DFT results

crystal & space group & case & theory & net spin on all the C atoms [electrons] & net spin on all the Sc atoms [electrons] & net spin on all the Si atoms [electrons] \\
\hline
4H-SiC & P63mc & Sc on Si's site, 4H polytype, charge 0, spin 1/2, on the quasi-cubic site of Si, about Cs symmetry & DD-PBE0 on HSE06 geometries & 0.87 & 0.10 & 0.03 \\